1. FeSiO₃ (iron(II) metasilicate) (space group #15): DFT-LDA maximum site-projected spin moment 3.688 μB
2. CuAsS, slab model of the (001) surface, ~11 Å thick, outermost As replaced by Ag: DFT (PBEsol) (remark: doubtful) N(E) within ~0.2 eV of EF 0.093 states/eV per atom
3. ordered InP₀.₅As₀.₅ (space group #115), neutral P-on-In antisite, 32-atom cell, μi = μi(pure element): RPBE (remark: doubtful: it includes the strain energy of another functional's geometry) E_form 2.01 eV
4. Zr₃Cu₄Si₂ (space group #189): revTPSS N(E) within ~0.4 eV of EF 0.414 states/eV per atom
5. orthorhombic iridium monosilicide (001) surface, film thickness 12.5 Å: WC (remark: doubtful: it includes the strain energy of another functional's geometry) surface energy γ 2.44 J m-2
6. Ti₂VCN₂ (space group #156): r2SCAN meta-GGA N(E) within ~0.2 eV of EF 0.427 states/eV per atom
7. ordered Mg₀.₅Zn₀.₅S₀.₂₅Se₀.₇₅ (space group #156): DFT (PBEsol) calculated largest gap near EF 1.782 eV, calculated gap between the highest occupied and lowest unoccupied levels 1.782 eV
8. ordered Si₀.₇₅Ge₀.₂₅ (space group #115): CHGNet 0.3.0 (machine-learned potential) highest Γ-point phonon frequency of the simulation cell 304.6 cm-1, ΔE_mix vs. Fd3̄m Ge and Fd3̄m Si -20.43 meV/atom
9. Y₂Sc₂Si₃ (space group #187): DFT-LDA N(E) within ~0.4 eV of EF 0.569 states/eV per atom
10. Si2CGe (space group P3m1), (11-20) surface, 5.1 Å film: DFT (PBEsol) surface energy γ 0.74 J m-2
11. NbWMoSi₆ (space group #42), neutral B interstitial, 27 atoms/cell: r2SCAN meta-GGA N(E) within ~0.4 eV of EF 0.142 states/eV per atom
12. ordered AlP₀.₂Sb₀.₂As₀.₆ (space group #1), neutral Al vacancy (next to 2 As and 2 P), 30 atoms/cell: DFT (PBE) (remark: doubtful) total magnetic moment per cell 0.001 μB, maximum site-projected spin moment 0.000 μB